DFT results

GaZn₄Ca₅ (101) (space group P4/mmm), 10.6 Å film by LDA (remark: doubtful: it includes the strain energy of another functional's geometry) → γ_surf 0.98 J/m2
AlFe₃Ge (101̄1) (space group R3̄m), 8.4 Å film by PBEsol → γ_surf 2.12 J/m2
NiCo₄Fe (112̄0) (space group P3m1), 3.7 Å film by PBEsol → γ_surf 2.84 J/m2
Bi₃Ba (111) (space group Pm3̄m), 5.8 Å film by PBEsol → γ_surf 0.40 J/m2
TlScGeBr₆ (112̄0) (space group P312), 7.0 Å film by HSE06 → γ_surf 0.08 J/m2
NaCl-type BaPo (110), 12.5 Å film by SCAN+rVV10 (remark: doubtful: it includes the strain energy of another functional's geometry) → γ_surf 0.62 J/m2
Nb₅Se₄ (110) (space group I4/m), 7.0 Å film by PBEsol → γ_surf 0.84 J/m2
Cu₃Au₂ (0001) (space group R3̄m), 10.7 Å film by PET-MAD-S 1.6 (machine-learned potential) → γ_surf 1.27 J/m2 [experiment: Cu0.6Au0.4 (alloy): mean surface energy = 0.93 J/m² (1123 K)]
Mo₆TaTi₂ (100) (space group C2/m), 7.7 Å film by EAM (force field) → γ_surf 2.17 J/m2
PdNaKS₂ (010) (space group Cmc2₁), 5.5 Å film by PET-OMat-S (machine-learned potential) → γ_surf 0.36 J/m2
AlIrFeNb (110) (space group F4̄3m), 8.6 Å film by r2SCAN → γ_surf 2.17 J/m2
MnScGe (001) (space group P4/nmm), 13.4 Å film by vdW-DF2 (remark: doubtful: it includes the strain energy of another functional's geometry) → γ_surf 0.96 J/m2
CuBaSe₂ (100) (space group P4/nmm), 9.1 Å film by MS1 (remark: doubtful: it includes the strain energy of another functional's geometry) → γ_surf 0.49 J/m2
FeMnGe (010) (space group Pmmn), 7.5 Å film by HSE12s (remark: doubtful: it includes the strain energy of another functional's geometry) → γ_surf 0.92 J/m2
Ga2NP (space group Cm), (010) surface, 8.8 Å film by HSE06 → γ_surf 0.58 J/m2
BiSc₅Te₄ (010) (space group Immm), 5.8 Å film by SevenNet-l3i5 (machine-learned potential) → γ_surf 0.21 J/m2
SbTeSe (space group C2/m), (100) surface, 18.8 Å film by PET-OMAD-S (machine-learned potential) → γ_surf 0.21 J/m2
half-Heusler ZrIrAs (space group F-43m), (110) surface, 17.2 Å film by HSE12s (remark: doubtful: it includes the strain energy of another functional's geometry) → γ_surf 1.88 J/m2
ZnLiKO₂ (100) (space group C2/m), 9.3 Å film by MACE-MPA-0 (machine-learned potential) → γ_surf 0.52 J/m2
SrCrNiP2 (space group I-4m2), (100) surface, 3.8 Å film by PBEsol → γ_surf 1.32 J/m2
PtCaGeSi₂ (100) (space group I4mm), 8.5 Å film by MACE-MPA-0 (machine-learned potential) → γ_surf 0.81 J/m2
CuNiBa₂ (112̄0) (space group R3m), 8.6 Å film by r2SCAN+rVV10 → γ_surf 0.64 J/m2
MoHfSb₄ (010) (space group Cm), 7.2 Å film by LDA (remark: doubtful: it includes the strain energy of another functional's geometry) → γ_surf 1.47 J/m2
Sn₅Pd₂La₄ (110) (space group C2/m), 8.6 Å film by r2SCAN → γ_surf 1.08 J/m2
Sn₂Al₃CoLa₃ (101̄0) (space group P6̄2m), 6.4 Å film by PBEsol → γ_surf 0.95 J/m2
Bi₂ZnLa₆ (101̄0) (space group P6̄2m), 7.5 Å film by HSE06 (remark: doubtful: it includes the strain energy of another functional's geometry) → γ_surf 0.79 J/m2
Al₂Pt₃La (110) (space group Cmcm), 19.0 Å film by SCAN+rVV10 (remark: doubtful: it includes the strain energy of another functional's geometry) → γ_surf 1.84 J/m2
WTa₁₁ (010) (space group Cmmm), 13.9 Å film by r2SCAN+SOC (remark: doubtful: it includes the strain energy of another functional's geometry) → γ_surf 2.62 J/m2
GaInAsSb (110) (space group P4mm), 13.4 Å film by r2SCAN+SOC → γ_surf 0.22 J/m2
BaPdGeSi2 (space group I4mm), (100) surface, 8.8 Å film by HSE06 (remark: doubtful: it includes the strain energy of another functional's geometry) → γ_surf 0.78 J/m2
NiPt₂Ti₃Si₃ (010) (space group Imm2), 12.2 Å film by HSE06 (remark: doubtful: it includes the strain energy of another functional's geometry) → γ_surf 2.31 J/m2
Co₂La₆N (110) (space group C2/m), 14.9 Å film by r2SCAN+rVV10+SOC (remark: doubtful: it includes the strain energy of another functional's geometry) → γ_surf 0.75 J/m2